Ru (P63/mmc), substitutional Ag on the Ru site at a prismatic ⟨a⟩ edge dislocation, b = 1/3⟨11-20⟩, ξ ∥ [0001], gliding on (1-100), periodic images of the defect 8.5 Å apart along the line
functional: DFT-PBEsol
Ag nearest-neighbour distance in bulk: 2.68 Å
Löwdin atomic charge on Ag (bulk): 0.57 e